Simulation summary

Q: What does RPBE//rev-vdW-DF2 give for the reaction SiH(CH3)3* → SiH(CH3)2* + CH3* on Ru(0001) (remark: not checked against measurements)?
A: The reaction energy with each species adsorbed separately is -1.18 eV.

Task: estimate the harmonic transition-state theory on rev-vdW-DF2 result for the reaction Mo(PhEt)2* → Mo(cyclo[C(CHCH3)CHCHCHCHCH])(PhEt)* + H* on Mo(110) precovered with 1.1 PhEt per nm² (1.75 nm² cell, PhEt: ethylbenzene) (remark: this method missed its lab check on clean surfaces' barriers; any barrier to entering the layer is left out; may be too fast, as any rise to the separated fragments isn't counted).
Answer: log10 γ (reaction probability per gas-phase collision with the surface, no blocking by the layer, 300 °C) 0.0

Task: estimate the PBEsol result for the jump of one host Os atom into a neighboring Os vacancy in tetragonal Os2Al3 in I4/mmm (jump distance 3.11 Å, fractional displacement (0, -1, 0)) (remark: not checked against measurements).
Answer: migration barrier 3.43 eV

Q: What does B2GP-PLYP-D3(BJ)//ωB97X-D3(BJ) give for dissociative electron ionisation of isolated CoH2Cl to CoH2⁺ + Cl + 2e⁻ (cation rearranged) (remark: not checked against measurements; a ground state's spin is unsure; a species has a lower, rearranged form)?
A: The thermochemical reaction threshold ΔE(0 K) is 9.55 eV.

Task: estimate the CCSD(T)//PBE0-D3(BJ) result for the gas-phase reaction Sn(OiPr)2 → SnH(OiPr) + Me2CO (remark: not checked against measurements; the saddle lies below the separated products).
Answer: HTS − H_reactants at 298 K, single step 114.5 kJ/mol

Task: estimate the r²SCAN+rVV10 result for the band of the rock of SiH2 bonded to two Si (mixed with the rock of GeH2 bonded to two Si; one mode per cell) at the reacting site before the step H* + H* → H2(g) (with one atom from each of two neighbouring top atoms that aren't dimerised (SiH-H and GeH-H); each site atom also has an outer H) on H-passivated Si(001)-2×1 (2.4 nm² supercell) (remark: not checked against measurements; this method's intensities are noisy on Si and Ge, and weak ones by twofold or more; less sure, as it couples to atoms that were held).
Answer: infrared band strength per cell for out-of-plane polarisation 0.1 km/mol

Q: What does scalar-relativistic r²SCAN give for an isolated pair of neutral Sr and Cs atoms (lowest electronic state found, classical scattering by the repulsive part of the potential, Sr striking Cs at rest, by laboratory energy) (remark: not checked against measurements)?
A: The elastic stopping cross section at 166 eV is 491 eV Å², the elastic stopping cross section at 498 eV is 872 eV Å², the elastic stopping cross section at 1659 eV is 1520 eV Å² and the elastic stopping cross section at 4978 eV is 2410 eV Å².

Q: What does HSE06 on r²SCAN geometries give for an O atom (bonded to 3 Ga; 2.75 Å from the defect) (the higher in coupling of 2 such) at an O vacancy holding one H (charge -1; as H on metal; the missing O was bonded to 3 Ga; nearest metals Ga at 1.6 Å, In at 1.8 Å, Ga at 2.1 Å, Ga at 3.1 Å and Ga at 3.4 Å) in amorphous In-Ga oxide (In:Ga = 1:5) (remark: such values missed their lab check; a learned potential made the glass; metals trap two of the electrons, and in HSE06 such forms are almost never as stable as charge +1)?
A: The nuclear quadrupole coupling constant C_Q of ¹⁷O is 6.27 MHz.

Q: What does PBE0-D3(BJ)//ωB97X-D3(BJ) give for Cl⁺ fragment ion production via e⁻ + GeH2Cl2 → GeH2Cl + Cl⁺ + 2e⁻ in the gas phase (remark: not checked against measurements)?
A: The thermochemical reaction threshold ΔE(0 K) is 17.01 eV.

Task: estimate the HSE06 on r²SCAN geometries result for an In atom (bonded to 6 O; 2.73 Å from the defect) at interstitial H (charge +1; as a hydroxyl; nearest metals In at 2.3 Å, Ga at 2.6 Å, In at 2.6 Å, In at 2.7 Å and Ga at 2.9 Å) in amorphous In-Ga-Zn oxide (In:Ga:Zn = 2:2:1) (remark: such values missed their lab check, which had only other elements; a learned potential made the glass; the sign means little, as η is near 1).
Answer: ¹¹⁵In C_Q 212 MHz

Q: What does ωB97M-V//ωB97X-D3(BJ) give for the gas-phase dissociation RuI2⁺ → RuI⁺ + I (remark: not checked against measurements; includes a large, rough spin-orbit shift; a ground state's spin is unsure)?
A: The D(0 K) is 1.38 eV.

Task: estimate the r²SCAN on r²SCAN+rVV10 geometries result for Be_Al at the 180° (10-10) domain wall in wurtzite AlN (zigzag-type IDB*, defect charge state -1, defect coverage of one per 93 Å² of wall, planar wall displacement) (remark: not checked against measurements).
Answer: domain-wall motion barrier without the defect, for the same wall area 3.110 eV

Q: What does DD-PBE0 on HSE06 geometries give for the vacancy–carbon complex (Va(N)–C(N)) in 2H-AlN (charge -1, spin 1/2, about Cs symmetry, nucleus: Al with 2 N at 1.90 Å and 1 C at 1.92 Å, 3.15 Å from the atom with the most spin) (remark: the isotropic part lacks core polarization)?
A: The isotropic hyperfine parameter a for ²⁷Al is 178 MHz and the ²⁷Al anisotropic hyperfine constant b (A∥ = a + 2b) is 12.2 MHz.

Q: What does PBEsol + Boltzmann transport give for MnP-type PdSi(010) under a thin melt-quenched SiO2 layer (layer of 39 atoms per nm², mean of 2 samples, 137 Å² surface cell) (remark: the same calculation in r2SCAN missed its lab check on pure metals; a learned potential made the layer)?
A: The degree of diffuse electron scattering, 1 - p (0 when purely specular) is 0.931, the one surface's contribution to (ρ − ρ0)d in a thick film, averaged over all current directions is 21.76 μΩ cm nm, the dρ/d(1/t) per surface in the thick-film limit, J ∥ [100] is 16.13 μΩ cm nm and the dρ/d(1/t) per surface in the thick-film limit, J ∥ [001] is 27.43 μΩ cm nm.

Task: estimate the rev-vdW-DF2 result for the fragmentation of adsorbed SiCl2OH into SiCl2 and OH adspecies on Si-terminated Mo3Si(110) (remark: not checked against measurements).
Answer: reaction energy with each species adsorbed separately 0.36 eV

Q: What does RPBE give for the Σ5 (210) symmetric tilt grain boundary about the [001] axis in L12 Al3Sc, with Mo substituting for Sc (solute concentration per unit boundary area: 0.89 nm⁻²) (remark: not checked against measurements)?
A: The segregation energy from the same sort of site in bulk Al3Sc (negative if bound) at the most stable site is -0.39 eV.